Calculated properties

InLuNi2Y (Amm2), (010) facet, 7.7 Å film by PBE (remark: doubtful: it includes the strain energy of another functional's geometry) -> γ_surf 1.5 J/m²
HfMoN2O2 (C2/m), (110) facet, 11.2 Å film by r²SCAN (remark: doubtful: the cells may differ in a second way, such as a distortion that only some of them made, so their differences needn't come from the stated change) -> γ_surf 0.6 J/m²
LiRh2As (Fm-3m), (110) surface, 6.2 Å film by r²SCAN+rVV10 (remark: doubtful: it includes the strain energy of another functional's geometry) -> γ_surf 1.3 J/m²
chalcopyrite copper gallium selenide, (110) facet, 7.9 Å film by PET-OMAD-S (machine-learned potential) -> γ_surf 0.4 J/m²
tantalum(V) oxide (Pmmn), (010) facet, 19.5 Å film by PBEsol -> γ_surf 0.8 J/m²
zinc silicon nitride (R3m), (11-20) facet, 9.2 Å film by PBEsol -> γ_surf 1.2 J/m²
triiron silicide (Fm-3m), (110) facet, 3.9 Å film by LDA (remark: doubtful: it includes the strain energy of another functional's geometry) -> γ_surf 2.8 J/m²
Cu3InO2 (R-3m), (0001) facet, 9.8 Å film by PBEsol -> γ_surf 0.3 J/m²
β-germanium(IV) nitride, (0001) facet, 4.6 Å film by PET-MAD-S 1.6+D3(BJ) (machine-learned potential) -> γ_surf 2.5 J/m²
Si2TiZr (Pmn21), (100) facet, 5.6 Å film by PET-OMAD-S (machine-learned potential) -> γ_surf 2.0 J/m²
In4NP3 (R3m), (11-20) facet, 8.1 Å film by r²SCAN (remark: doubtful: it includes the strain energy of another functional's geometry) -> γ_surf 0.6 J/m²
AsPTiW (Imm2), (010) facet, 9.9 Å film by PET-OMAD-S (machine-learned potential) -> γ_surf 2.3 J/m²
Al3AsP2 (Pmn21), (100) facet, 5.9 Å film by LDA -> γ_surf 1.1 J/m²
AlAsInP (R3m), (11-20) facet, 6.1 Å film by PET-MAD-S 1.6 (machine-learned potential) -> γ_surf 0.7 J/m²
CuNbO3 (C2/m), (100) facet, 10.2 Å film by MACE-MPA-0 (machine-learned potential) -> γ_surf 0.4 J/m²
Ga4InPSb4 (Cm), (010) facet, 8.6 Å film by PBEsol -> γ_surf 0.5 J/m²
Cd3MgSSe3 (R3m), (11-20) facet, 4.2 Å film by PBEsol -> γ_surf 0.3 J/m²
Ge2HfSi2Ti (C2), (100) facet, 4.4 Å film by SevenNet-l3i5 (machine-learned potential) -> γ_surf 1.2 J/m²
GeO4Si (Cmmm), (100) facet, 12.1 Å film by rigid-ion Morse (force field) -> γ_surf 2.0 J/m²
Al3NiPt (P3m1), (11-20) facet, 6.2 Å film by r²SCAN -> γ_surf 1.7 J/m²
rock-salt rubidium hydride (Fm-3m), (110) facet, 6.3 Å film by PBE+D3(BJ) (remark: doubtful: it includes the strain energy of another functional's geometry) -> γ_surf 0.4 J/m²
B2 CoFe, (110) facet, 7.9 Å film by LDA (remark: doubtful: it includes the strain energy of another functional's geometry) -> γ_surf 3.1 J/m²
FeNi3 (I4/mmm), (100) facet, 7.0 Å film by MACE-MPA-0 (machine-learned potential) -> γ_surf 2.6 J/m²
alpha-nickel monosulfide (P63/mmc), (11-20) facet, 5.1 Å film by PBE -> γ_surf 0.6 J/m²
Nb3V2N5 (Amm2), (010) surface, 7.1 Å film by PBE (remark: doubtful: it includes the strain energy of another functional's geometry) -> γ_surf 3.0 J/m²
HfO2 (Pca21), (100) surface, 10.5 Å film by revPBE (remark: doubtful: it includes the strain energy of another functional's geometry) -> γ_surf 1.0 J/m²
zinc-blende GaAs (F-43m), (110) surface, 8.0 Å film by PET-OMAD-S+D3(BJ) (machine-learned potential) -> γ_surf 0.9 J/m²; vs experiment: surface energy = 0.73 J/m² (single crystal, (110) face, indentation bend fracture)
rock-salt SnSe (Fm-3m), (001) surface, 6.0 Å film by PET-OMat-S (machine-learned potential) -> γ_surf 0.1 J/m²
PdSi2Ti (P21/m), (010) facet, 7.0 Å film by PET-MAD-S 1.6 (machine-learned potential) -> γ_surf 1.3 J/m²
CdSe5Zn4 (I-4m2), (100) facet, 8.1 Å film by PBE (remark: doubtful: it includes the strain energy of another functional's geometry) -> γ_surf 0.3 J/m²
B2 CoAl (Pm-3m), (110) surface, 8.0 Å film by vdW-DF-cx (remark: doubtful: it includes the strain energy of another functional's geometry) -> γ_surf 2.6 J/m²
B1 indium(III) nitride, (110) facet, 11.5 Å film by PET-OMat-S (machine-learned potential) -> γ_surf 1.4 J/m²